First-principles data

r2SCAN+rVV10 run on NbW2MoSe8 (space group Pmm2), point defect Nb_{i}^×, 24-atom cell (remark: doubtful: the cells may differ in a second way, such as a distortion that only some of them made, so their differences needn't come from the stated change) finished: displacement d_max of the most displaced host atom = 1.005 Å
GGA-PBE run on Sn4S7Se (space group R3m), point defect F_{i}^×, 24-atom cell finished: displacement d_max of the most displaced host atom = 0.830 Å